First-principles data

At the DFT (LDA) level, a (100) slab of Sc4SiSe3 (I4/mmm) (slab thickness = 13.5 Å) shows an average DOS within approximately ±0.2 eV of the Fermi level of 0.476 states/eV per atom. At the DFT-HSE06 level, a (010) slab of CoCu3 (C2/m) (slab thickness = 7.4 Å) shows an average DOS within approximately ±0.2 eV of the Fermi level of 0.299 states/eV per atom, an electron spin polarization in an energy window around E_F of -3.99 % and a largest atomic spin magnetic moment of 2.025 μB. According to DFT-HSE06, Y2Rh2Au (P4/mbm) has an average DOS within approximately ±0.2 eV of the Fermi level of 0.399 states/eV per atom. At the DFT-HSE06 level, Ca3NiAl3Si2 (P-62m) (remark: doubtful) shows an average DOS within approximately ±0.2 eV of the Fermi level of 0.345 states/eV per atom. At the DFT-r2SCAN level, a (311) slab of face-centered cubic Pt (slab thickness = 4.7 Å) shows an average DOS within approximately ±0.2 eV of the Fermi level of 1.375 states/eV per atom. According to DFT (LDA), a (100) slab of Pt5Cu4 (I4/mmm) (slab thickness = 16.1 Å) has an average DOS within approximately ±0.2 eV of the Fermi level of 0.952 states/eV per atom. According to DFT (LDA), a (311) slab of fcc Ir (Fm-3m) (slab thickness = 13.9 Å) has an average DOS within approximately ±0.2 eV of the Fermi level of 1.142 states/eV per atom. At the DFT-HSE06 level, a (110) slab of Mg2ZrRh (P4mm) (slab thickness = 6.9 Å) shows an average DOS within approximately ±0.2 eV of the Fermi level of 0.447 states/eV per atom.